First-principles data

FeCoNi (#38), ε_biax = -3% in the (001) plane
functional: GGA-PBEsol
remark: doubtful
E(ε) − E(0): 20.16 meV atom⁻¹

Ge5Si (#164), -3% equibiaxial strain in (0001), other strain components zero
functional: SCAN
E(ε) − E(0): 27.89 meV atom⁻¹
average in-plane stress (tensile positive): -7.274 GPa

VW2MoSi8 (#10), ε_biax = -2% in the (010) plane
functional: PET-MAD-S 1.6 (machine-learned potential)
E(ε) − E(0): 18.38 meV atom⁻¹
average in-plane stress (tensile positive): -11.92 GPa

FeCoPdNi (Pmmm), +3% uniaxial strain along [010]
functional: EAM (force field)
E(ε) − E(0): 2.674 meV atom⁻¹
uniaxial tensile stress (negative in compression): 2.468 GPa